r2SCAN+U gives rutile F₂Fe in P4₂/mnm an energy of antiparallel relative to parallel spins with identical cell and atomic positions of -19.4 meV per magnetic atom, a shift in FM stabilisation energy relative to antiparallel order for each 1% of volume expansion of 0.82 meV per magnetic atom, a (V_↑↑ − V_↑↓)/V_↑↓ of 0.33 %, a ratio of local moment magnitudes in the ferromagnetic state to those in the antiferromagnetic state of 1.00, a −Δ(E_FM − E_AFM)/(E_FM − E_AFM) for a 1% volume increase of 4.2 % and an energy of the ferromagnetic state relative to the antiferromagnetic state at the same geometry of 19 meV per magnetic atom.

r2SCAN gives quaternary Heusler AlCoFeTa an energy of antiparallel relative to parallel spins with identical cell and atomic positions of -84.8 meV per magnetic atom, a shift in FM stabilisation energy relative to antiparallel order for each 1% of volume expansion of -5.82 meV per magnetic atom, a (V_↑↑ − V_↑↓)/V_↑↓ of -1.70 % and a ratio of local moment magnitudes in the ferromagnetic state to those in the antiferromagnetic state of 0.62.